Crystal; Symmetry; Case; Theory; Result
PdSe2; Pa-3; started as Pbca; vdW-DF-C09; bulk modulus 91 GPa
ordered Si0.3Ge0.7; R3m; -; DFT (PBEsol); hole mass (harmonic mean over directions) 0.090 m_e